DFT results

1. manganous sulfide (space group P-3m1): r²SCAN+rVV10 magnetization M 0.0 μB per atom
2. manganese fluosilicate (space group R-3): PBE+U magnetization M 0.0 μB per atom
3. P2SeSBr4 (space group P1): r²SCAN+D4 magnetization M 0.0 μB per atom
4. ordered In0.5Ga0.5I (space group Pmma): rev-vdW-DF2 magnetization M 0.0 μB per atom
5. CaSO4 (space group I41/amd): r2SCAN magnetization M 0.0 μB per atom
6. EuP2O3N2 (space group C2): r2SCAN (remark: the magnetic order is undecided) magnetization M 0.9 μB per atom
7. LiGdSi (space group P-62m): PBE magnetization M 0.0 μB per atom
8. MnSO4·H2O (space group C2): r²SCAN+U magnetization M 0.0 μB per atom
9. GdFe4P12 (space group Im-3): r2SCAN magnetization M 0.4 μB per atom
10. TaCS (space group P-3m1): r²SCAN+rVV10 magnetization M 0.0 μB per atom
11. Ce3Si4 (space group Immm): r2SCAN (remark: the magnetic order is undecided) magnetization M 0.3 μB per atom
12. Cu7TlSn (space group P4/nmm): r2SCAN magnetization M 0.0 μB per atom
13. Cs2Cu4ClF11 (space group C2): r2SCAN magnetization M 0.0 μB per atom
14. tin dichloride (space group P31m): optB86b-vdW magnetization M 0.0 μB per atom
15. RbIn(CO3)2 (space group R-3m): r²SCAN+rVV10 magnetization M 0.0 μB per atom
16. CsAgWSe4 (space group I-4): HSEsol magnetization M 0.0 μB per atom